First-principles data

When MgLuNO [Pmma] is calculated with r²SCAN+D3(BJ)-ATM, the heat of formation is -2.4 eV atom⁻¹. We ran r2SCAN meta-GGA on Nb3WB4 [Cm] and found that its heat of formation is -0.8 eV atom⁻¹.